When SiH3CH3(ads) on NbSi2(10-12) (Si-term., 7.8 CH3/nm² preadsorbed) (surface cell area 1.53 nm²) is calculated with rev-vdW-DF2 (remark: the surface itself rearranges; may include a further rebuilding of the surface), the length of the C–H bond in the adsorbed state is 1.10 angstrom, the length of the C–Si bond in the adsorbed state is 1.88 angstrom and the largest Si-H bond length inside the adsorbate is 1.50 angstrom.
We ran rev-vdW-DF2 on SiH3CH3 adsorbed on Si-terminated C54-TiSi2(111) precovered with 8.8 Br per nm² (1.36 nm² cell) (remark: the surface itself rearranges; an adsorbed state may be short-lived; the layer has a lower arrangement that the search missed; the search may have missed a lower arrangement of the layer; may include a further rebuilding of the surface; the layer is metastable) and found that its length of the C–H bond in the adsorbed state is 1.10 angstrom, its length of the C–Si bond in the adsorbed state is 1.88 angstrom and its largest Si-H bond length inside the adsorbate is 1.50 angstrom.